Calculated properties

1. BiCrO3 (No. 161): DFT-PBEsol total magnetic moment per atom 0.00 μB per atom [measured: BiCrO3 (C2/c): saturation moment per atom = 0.01 μB (in a saturating field, approximate weak net moment of antiferromagnet, below 120 K)]